{"formula": "Ca on Ga's site with added H near the interface of Al2O3 on GaN(0001)", "case": "3.3 Å into the GaN from its (0001) gallium-face interface with Al2O3 (interface 1)", "xc": "r2SCAN", "remark": "one site in one model; one charge is only metastable; involves a charge at which the stack's own anions bond to each other; the same calculation in HSE06 missed its lab check", "(+2/+1) charge transition level above the VBM of GaN [eV]": -0.25}
{"formula": "an N vacancy near the interface of Si3N4 on GaN(1-100)", "case": "1.6 Å into the GaN from interface 2, at a site bonded to 4 Ga", "xc": "HSE06", "remark": "one site in one model; one charge is only metastable; this method missed its lab check", "(-1/-2) charge transition level above the VBM of GaN [eV]": 4.12, "EC − Et (-1/-2, GaN) [eV]": -0.91, "ε(-1/-2) − E_VBM, a-Si3N4 [eV]": 3.12, "trap level (-1/-2) below EC of a-Si3N4 [eV]": 1.32}
{"formula": "nitrogen vacancy near the interface of (0001)-oriented GaN with HfO2", "case": "3.5 Å inside GaN from its N-polar (000-1) interface with HfO2 (interface 2), bonded to 4 Ga", "xc": "r2SCAN", "remark": "one site in one model; the same calculation in HSE06 missed its lab check", "(+3/+1) charge transition level above the VBM of GaN [eV]": 0.23}
{"formula": "a Ga vacancy near the interface of SiO2 on the polar faces of GaN", "case": "3.3 Å into the GaN from interface 1, the Ga face, (0001), of GaN against SiO2, at a site bonded to 4 N", "xc": "r2SCAN", "remark": "one site in one model; one charge is only metastable; a broken-symmetry spin state; the same calculation in HSE06 missed its lab check", "(+1/0) charge transition level above the VBM of GaN [eV]": -0.02}
{"formula": "oxygen vacancy near the interface of (0001)-oriented GaN with Al2SiO5", "case": "Al2SiO5/GaN interface #1 (Ga-polar, (0001)), 2.6 Å on the amorphous Al2SiO5 side, bonded to 2 Si", "xc": "HSE06", "remark": "one site in one model; a nearby site is lower; a lower state of another sort isn't counted; includes a wider rearrangement of the stack; not converged with the cell's size; a lower structure may be missing; this method missed its lab check", "(+2/0) charge transition level above the VBM of GaN [eV]": 2.38, "EC − Et (+2/0, GaN) [eV]": 0.83, "ε(+2/0) − E_VBM, a-Al2SiO5 [eV]": 3.21, "trap level (+2/0) below EC of a-Al2SiO5 [eV]": 2.51}
{"formula": "V_Ga close to the coherent Al0.25Ga0.75N/GaN(0001) heterointerface, Al0.25Ga0.75N strained to GaN", "case": "6.2 Å inside GaN from its Ga-polar (0001) interface with Al0.25Ga0.75N (interface 1), bonded to 4 N", "xc": "HISS", "remark": "one site in one model; a metastable level in HSE06; the defect moves or rebonds away from this site; the same calculation in HSE06 missed its lab check", "(+3/+2) charge transition level above the VBM of GaN [eV]": 1.36}
{"formula": "H interstitial near the interface of pseudomorphic Al0.5Ga0.5N with GaN(0001)", "case": "2.6 Å into the Al0.5Ga0.5N from interface 2, the N face, (000-1), of GaN against Al0.5Ga0.5N, bonded to 1 Ga + 1 N at charge +1, bonded to 1 Al + 2 Ga at charge -1", "xc": "HSE06", "remark": "one site in one model; one charge is only metastable; this method missed its lab check", "(+1/0) charge transition level above the VBM of GaN [eV]": 3.58, "EC − Et (+1/0, GaN) [eV]": -0.37, "(+1/0) charge transition level above the VBM of Al0.5Ga0.5N [eV]": 3.97, "EC − Et (+1/0, Al0.5Ga0.5N) [eV]": 0.17}